First-principles data

## Rh (001)/Ta-ended TaN (0001) (tungsten carbide structure) interface
r²SCAN+rVV10 results
remark: this method failed its lab check
ideal work of separation (W_sep): 7.03 J m⁻²
adhesion work (no more than twice the surface energy of the metal): 6.15 J m⁻²
wetting angle: 0 deg

## Pmmn Cu3Ge(001) on I4/mmm In(001)
r²SCAN+rVV10 results
separation work: 1.57 J m⁻²
minimum interfacial distance: 2.60 angstrom
work function of Cu3Ge minus that of In: 0.53 eV

## Ga (010)/Hf-ended HfB2 (0001) (aluminium diboride structure) interface
r²SCAN+rVV10 results
ideal work of separation (W_sep): 3.44 J m⁻²
adhesion work (no more than twice the surface energy of the metal): 2.64 J m⁻²
wetting angle: 0 deg
equilibrium interfacial distance d0: 2.19 angstrom

## Pmn21 TaIrTe4(001) on Fm-3m KF(100)
r²SCAN+rVV10 results
remark: this method failed a lab check: work of separation
separation work: 0.20 J m⁻²

## CaSnO3 (001) (Pnma) deposited on Sb2Se3 (100) (Pnma)
r²SCAN+rVV10 results
separation work: 0.67 J m⁻²
minimum interfacial distance: 2.10 angstrom
interface dipole Δ: -0.70 eV

## Ru (10-11) (P63/mmc) deposited on LaSn3 (110) (Pm-3m)
r²SCAN+rVV10 results
separation work: 3.14 J m⁻²
minimum interfacial distance: 2.60 angstrom
work function of Ru minus that of LaSn3: 0.72 eV

## Ba2PdF6 (111) (Cmce) deposited on BaPdS2 (010) (Cmcm)
r²SCAN+rVV10 results
separation work: 0.84 J m⁻²
minimum interfacial distance: 2.49 angstrom
interface dipole Δ: -1.16 eV

## PrHg (110) (Pm-3m) deposited on AgCuS (010) (Cmcm)
r²SCAN+rVV10 results
remark: this method failed a lab check: work of separation
separation work: 1.83 J m⁻²

## Cs2Se3 (010) (Cmc21) deposited on Al2O3 (100) (C2/m)
r²SCAN+rVV10 results
separation work: 0.40 J m⁻²
minimum interfacial distance: 2.76 angstrom
interface dipole Δ: -1.43 eV

## SnSe2 (0001) (P-3m1) deposited on KErS2 (0001) (R-3m)
r²SCAN+rVV10 results
separation work: 0.43 J m⁻²
minimum interfacial distance: 3.48 angstrom
interface dipole Δ: 3.51 eV

## Co3O4 (110) (Fd-3m) deposited on AlGaAs2 (112) (P-4m2) [zincblende (110)]
r²SCAN+rVV10 results
separation work: 1.86 J m⁻²
minimum interfacial distance: 1.78 angstrom
interface dipole Δ: -0.22 eV

## NiSi (001) (Pnma) deposited on Ca4Bi2O (001) (I4/mmm)
r²SCAN+rVV10 results
remark: this method failed a lab check: work of separation
separation work: 1.16 J m⁻²

## Pm-3m MgPd(110) on P4/mbm Nb3B2(100)
r²SCAN+rVV10 results
separation work: 2.84 J m⁻²
minimum interfacial distance: 2.17 angstrom
work function of MgPd minus that of Nb3B2: 0.28 eV

## Pb (001)/NiSi2 (110) (fluorite structure) interface
r²SCAN+rVV10 results
ideal work of separation (W_sep): 1.09 J m⁻²
adhesion work (no more than twice the surface energy of the metal): 0.93 J m⁻²
wetting angle: 0 deg
equilibrium interfacial distance d0: 2.49 angstrom

## Au(001) on VSi-ended V3Si(001) (A15 structure)
r²SCAN+rVV10 results
ideal work of separation (W_sep): 3.33 J m⁻²
adhesion work (no more than twice the surface energy of the metal): 2.79 J m⁻²
wetting angle: 0 deg
equilibrium interfacial distance d0: 2.06 angstrom

## Os (0001)/Ti-ended Ti2SC (0001) (211 MAX structure) interface
r²SCAN+rVV10 results
ideal work of separation (W_sep): 5.58 J m⁻²
adhesion work (no more than twice the surface energy of the metal): 5.58 J m⁻²
wetting angle: 58 deg
equilibrium interfacial distance d0: 2.27 angstrom

## V (110)/Sc2O3 (110) (bixbyite structure) interface
r²SCAN+rVV10 results
remark: this method failed a lab check: a work of adhesion's change between two substrates
ideal work of separation (W_sep): 2.00 J m⁻²
adhesion work (no more than twice the surface energy of the metal): 2.00 J m⁻²
wetting angle: 108 deg

## Bi (01-12) (R-3m) deposited on Si2N2O (010) (Cmc21)
r²SCAN+rVV10 results
remark: this method failed a lab check: work of separation
separation work: 0.74 J m⁻²

## ZrSiO4 (110) (I41/amd) deposited on Ge2ON2 (110) (Cmc21)
r²SCAN+rVV10 results
separation work: 1.06 J m⁻²
minimum interfacial distance: 1.72 angstrom
interface dipole Δ: -0.48 eV

## La2O3 (0001) (P-3m1) deposited on Ca5P3O12F (11-20) (P63/m)
r²SCAN+rVV10 results
separation work: 0.93 J m⁻²
minimum interfacial distance: 2.17 angstrom
interface dipole Δ: 0.73 eV

## Pm-3m ScAl3(111) on Fm-3m Rh2P(111)
r²SCAN+rVV10 results
separation work: 2.97 J m⁻²
minimum interfacial distance: 2.34 angstrom
work function of ScAl3 minus that of Rh2P: -0.33 eV

## Mo2C (010) (Pbcn) deposited on MoO2 (100) (P42/mnm)
r²SCAN+rVV10 results
separation work: 3.21 J m⁻²
minimum interfacial distance: 1.98 angstrom
work function of Mo2C minus that of MoO2: -1.94 eV

## Pm-3m PrHg(110) on Fd-3m Ag2MoO4(110)
r²SCAN+rVV10 results
remark: this method failed a lab check: work of separation
separation work: 2.54 J m⁻²

## LaZn (110) (Pm-3m) deposited on GeTe (11-20) (R3m)
r²SCAN+rVV10 results
remark: this method failed a lab check: work of separation
separation work: 2.81 J m⁻²